Calculated properties

BH2N(C(CH3)(NCH(CH3)2))(CH(CH3)2) bound to the (0001) facet of Co was studied in r2SCAN+rVV10//rev-vdW-DF2 (remark: the same calculation in rev-vdW-DF2 missed its lab check on binding energies), where its Gibbs free energy change on adsorption (harmonic) at 200 °C and 10 Pa equals -1.09 eV, its Gibbs free energy change on adsorption (harmonic) at 300 °C and 10 Pa equals -0.75 eV and its Gibbs free energy change on adsorption (harmonic) at 400 °C and 10 Pa equals -0.42 eV.
BH2OH adsorbed on Mo(321) was studied in rev-vdW-DF2 (remark: this method missed its lab check on binding energies), where its Gibbs free energy change on adsorption (harmonic) at 200 °C and 10 Pa equals -0.85 eV, its Gibbs free energy change on adsorption (harmonic) at 300 °C and 10 Pa equals -0.58 eV and its Gibbs free energy change on adsorption (harmonic) at 400 °C and 10 Pa equals -0.32 eV.